First-principles data

As2Ni4Y (001) (P4_2/mnm, tetragonal), 3.7 Å thick by SOGGA (remark: doubtful: it includes the strain energy of another functional's geometry) → surface energy σ 1.78 J/m²
Ti4Ta4W3 (C2/m), (110) surface, 13.4 Å film by GAM (remark: doubtful: it includes the strain energy of another functional's geometry) → surface energy σ 3.23 J/m²
Au4In2SbSn (100) (I4/mmm, tetragonal), 14.0 Å thick by r2SCAN meta-GGA (remark: doubtful) → surface energy σ 0.53 J/m²
CsIF6 (R-3), (11-20) surface, 8.1 Å film by r2SCAN+SOC (remark: doubtful: it includes the strain energy of another functional's geometry) → surface energy σ 0.00 J/m²
AsGaInN (110) (Pmc2_1, orthorhombic), 9.9 Å thick by DFT-LDA (remark: doubtful: it includes the strain energy of another functional's geometry) → surface energy σ 0.76 J/m²
Au2Pd5Sb (100) (I4/mmm, tetragonal), 6.1 Å thick by HSE06 hybrid DFT (remark: doubtful: it includes the strain energy of another functional's geometry) → surface energy σ 1.21 J/m²
LuTlS2 (R-3m), (11-20) surface, 7.7 Å film by HSE06 hybrid DFT → surface energy σ 0.63 J/m²
O7Sc2Zr2 (010) (C2/m, monoclinic), 13.3 Å thick by DFT (PBEsol) → surface energy σ 1.06 J/m²
PuOF (P4/nmm), (100) surface, 5.9 Å film by HSE06 hybrid DFT (remark: doubtful: it includes the strain energy of another functional's geometry) → surface energy σ 0.72 J/m²
ordered In0.25Ga0.75 (100) (I4/mmm, tetragonal), 6.1 Å thick by optB88-vdW (remark: doubtful: it includes the strain energy of another functional's geometry) → surface energy σ 0.47 J/m²
Cd3Mg2Se2Te3 (010) (Imm2, orthorhombic), 8.9 Å thick by r2SCAN+rVV10 (remark: doubtful: it includes the strain energy of another functional's geometry) → surface energy σ 0.43 J/m²
AgCa4CuN2 (010) (Amm2, orthorhombic), 3.5 Å thick by DFT (PBEsol) → surface energy σ 0.89 J/m²
Pd2NiAu (P4/mmm), (110) surface, 3.9 Å film by HSE06 hybrid DFT (remark: doubtful: it includes the strain energy of another functional's geometry) → surface energy σ 1.29 J/m²
InZr5 (010) (Cmmm, orthorhombic), 20.4 Å thick by HISS (remark: doubtful: it includes the strain energy of another functional's geometry) → surface energy σ 1.90 J/m²
Ir7Rh2 (10-10) (P-31m, trigonal), 8.1 Å thick by PET-MAD-S 1.6 (machine-learned potential) → surface energy σ 2.78 J/m²
CeCl6Cs2 (0001) (P-3m1, trigonal), 6.0 Å thick by DFT-LDA (remark: doubtful: it includes the strain energy of another functional's geometry) → surface energy σ 0.10 J/m²
LuScO3 (P63/mmc), (11-20) surface, 3.5 Å film by HSE06 hybrid DFT → surface energy σ 1.13 J/m²
ordered Hg0.4Zn0.6Te (11-20) (R3m, rhombohedral), 6.6 Å thick by DFT (PBEsol) → surface energy σ 0.25 J/m²
Mg8Bi (I4/mmm), (001) surface, 8.9 Å film by r2SCAN+D3(BJ) → surface energy σ 0.83 J/m²
CS2Se3Y6 (010) (C2/m, monoclinic), 5.8 Å thick by HSE06 hybrid DFT (remark: doubtful: it includes the strain energy of another functional's geometry) → surface energy σ 0.96 J/m²
CaNi4Si6 (I-42m), (001) surface, 8.4 Å film by DFT-LDA (remark: doubtful: it includes the strain energy of another functional's geometry) → surface energy σ 1.40 J/m²
VNbO4 (P2/c), (001) surface, 10.0 Å film by HSE06 hybrid DFT → surface energy σ 1.31 J/m²
Co4Mn (110) (I4/m, tetragonal), 7.7 Å thick by r2SCAN meta-GGA → surface energy σ 2.49 J/m²
AlPtTa (110) (F-43m, cubic), 10.6 Å thick by DFT (PBEsol) → surface energy σ 2.59 J/m²
NbTa10 (001) (C2/m, monoclinic), 21.3 Å thick by r2SCAN meta-GGA → surface energy σ 2.84 J/m²
CuNi5 (11-20) (P-6m2, hexagonal), 6.1 Å thick by DFT (PBEsol) → surface energy σ 2.56 J/m²
CdSTe2Zn2 (100) (I-4m2, tetragonal), 6.3 Å thick by r2SCAN+D3(BJ)-ATM → surface energy σ 0.42 J/m²
NiAgAl3 (R3m), (11-20) surface, 8.5 Å film by HSE12s (remark: doubtful: it includes the strain energy of another functional's geometry) → surface energy σ 1.13 J/m²
Ga2LaSc2 (100) (I4/mmm, tetragonal), 8.8 Å thick by r2SCAN+SOC → surface energy σ 1.28 J/m²
AuCaLaPd (110) (F-43m, cubic), 12.7 Å thick by r2SCAN+SOC → surface energy σ 0.81 J/m²
Mo8Nb (110) (I4/mmm, tetragonal), 20.0 Å thick by PET-OMAD-S (machine-learned potential) → surface energy σ 3.02 J/m²
CaNRh (110) (P4/mmm, tetragonal), 5.0 Å thick by r2SCAN+SOC → surface energy σ 0.80 J/m²